First-principles data

Formula  Symmetry  observed  Functional  Result
orthorhombic HgBrCl  Cmc2_1  HgBrCl (phase not stated): density 5.72 g/cm³  r2SCAN+rVV10  mass density 5.93 g/cm3; energy above the convex hull of competing phases 6 meV per atom; E_coh 1.87 eV/atom
trigonal K2RhF6 (potassium rhodium fluoride)  P-3m1  -  r2SCAN  mass density 3.76 g/cm3; energy above the convex hull of competing phases -74 meV per atom; E_coh 3.84 eV/atom
orthorhombic CuGaTe2 (copper gallium telluride)  Pna2_1  -  r2SCAN+rVV10  volume 26.9 A^3/atom
HfCr2  Fd-3m  -  PBE  bulk modulus B0 191 GPa
monoclinic CoAuSe2Br4  C2/c  -  r2SCAN+rVV10  volume 25.9 A^3/atom
orthorhombic BiIrS3 (bismuth iridium sulfide)  Pnma  -  r2SCAN+D4  mass density 8.24 g/cm3; energy above the convex hull of competing phases 12 meV per atom
Cs2AgF6  Cmc21  -  r2SCAN+rVV10  ΔEf -2.08 eV/atom
monoclinic NiCrSiO5  C2/c  -  r2SCAN+U  maximum on-site magnetic moment 1.74 Bohr magnetons; spontaneous magnetization 0.00 T; lowest energy among non-FM spin configurations, referenced to FM -33 meV per magnetic atom